Computed values

At the HSE level, AlB2-type NbB₂ (P6/mmm) shows a density of states within about 0.4 eV of the Fermi energy of 0.276 states/eV per atom.
At the r²SCAN+SOC level, Sc4HfNi5 (P4/mmm) shows a density of states within about 0.4 eV of the Fermi energy of 0.695 states/eV per atom.
At the GAM level, Lu substituting for Ta (Lu_Ta) in WC-type TaN (site fraction 1/18) shows a density of states within about 0.4 eV of the Fermi energy of 0.262 states/eV per atom.
According to HISS, BaHfAs₂ (C2/m) has a density of states within about 0.4 eV of the Fermi energy of 0.076 states/eV per atom.
At the LAK level, a neutral H interstitial in Ti2Ge (P4/nmm) (24-atom cell) shows a density of states within about 0.4 eV of the Fermi energy of 0.775 states/eV per atom.
According to LDA, C substituting for N in Zr3AlN2 (P63/mmc) (1 in 12) has a density of states within about 0.4 eV of the Fermi energy of 0.461 states/eV per atom.
According to rev-vdW-DF2, SnPtTa₄Te₁₂ (P1̄) has a density of states within about 0.4 eV of the Fermi energy of 0.519 states/eV per atom and a ΔH_mix relative to PtTa₂Te₆ (C2/m) and SnTa₂Te₆ (C2/m) of 8.204 meV/atom.
At the SCAN level, neutral antisite Mg on the Co sublattice (Mg_Co) in MgRhCoSi (F4̄3m) (32-site supercell) shows a density of states within about 0.4 eV of the Fermi energy of 0.391 states/eV per atom.
According to HSE, BaLaAl₂Ge₂ (P3̄m1) has a density of states within about 0.4 eV of the Fermi energy of 0.363 states/eV per atom.
At the GGA-PBEsol level, neutral antisite Ga on the La sublattice (Ga_La) in LaCu₂GaGe (I4mm) (25-site supercell) shows a density of states within about 0.4 eV of the Fermi energy of 0.403 states/eV per atom.
At the r²SCAN level, Ti₄GaAlN₂ (P6̄m2) shows a density of states within about 0.4 eV of the Fermi energy of 0.420 states/eV per atom.
At the BEEF-vdW level, B1 ScSe shows a density of states within about 0.4 eV of the Fermi energy of 0.710 states/eV per atom.
According to r²SCAN+D3(BJ)-ATM, Li substituting for Ag (Li_Ag) in SrAg₂Al₅ (Immm) (site fraction 1/8) has a density of states within about 0.4 eV of the Fermi energy of 0.271 states/eV per atom.
According to LDA, the neutral Hf vacancy (V_Hf) (next to 6 C) in Hf₆ZrC₃N₄ (C2/m) (42-site supercell) has a density of states within about 0.4 eV of the Fermi energy of 0.249 states/eV per atom.
At the r²SCAN+SOC level, Y2ScC (C2/c) shows a density of states within about 0.4 eV of the Fermi energy of 1.000 states/eV per atom and a ΔH_mix relative to Y₃C (Immm) and Sc₃C (Immm) of 33.96 meV/atom.
According to r²SCAN+rVV10, Pb substituting for Hf (Pb_Hf) (site 1 of 2) in Hf₂TaNb₃N₆ (P3m1) (site fraction 1/8) (remark: doubtful: the average over energy may be far from the value at the Fermi level itself, and can even change the other way) has a density of states within about 0.4 eV of the Fermi energy of 0.271 states/eV per atom.